DFT results

When the aqueous SiF₃-OSi(OH)₃ + HF₂⁻ reaction (Si–O cleavage, SiO₂ cluster model) (2 additional explicit H₂O, etchant at 1 mol L⁻¹, associative reaction path) is calculated with LC-ωPBE-D3(BJ)/SMD//B3LYP-D4 (remark: this method missed its lab check), the effective activation Gibbs energy at 25 °C (maximum rise above the lowest preceding minimum, reactants included) is 31.6 kJ/mol and the log10 of the reaction rate per bond in 1/s from the Eyring equation at 25 °C with 1 M etchant is 7.3.